EAM (force field) predicts that Fe8Co4Ni3Pd (Pmm2) has a bulk modulus B$_{0}$ of 142 GPa.

DFT-PBEsol gives rhombohedral yttrium scandium aluminum nitride Y$_{2}$ScAlN$_{4}$ (R3m) a bulk modulus B$_{0}$ of 192 GPa.

PBE+D3 gives rhombohedral lead tin iodide PbSnI$_{6}$ (R3) a bulk modulus B$_{0}$ of 11 GPa.

As measured, AlAs (F-43m) has a bulk modulus of 75.3 GPa. PBE+D3 predicts that zinc-blende AlAs (F-43m) has a bulk modulus B$_{0}$ of 70 GPa.

SevenNet-l3i5+D3(BJ) (machine-learned potential) predicts that cubic rubidium calcium cadmium chloride Rb$_{4}$CaCd$_{3}$Cl$_{12}$ (Im$\bar{3}$m) has a bulk modulus B$_{0}$ of 30 GPa.

EAM (force field) gives Co2Ni2Cu (R-3m) a bulk modulus B$_{0}$ of 165 GPa.

SevenNet-0 (machine-learned potential) predicts that tetragonal intermetallic NiAg$_{3}$In$_{8}$ (P422) has a bulk modulus B$_{0}$ of 52 GPa.

DFT (LDA) gives MoSeTe (P-6m2) a bulk modulus B$_{0}$ of 49 GPa.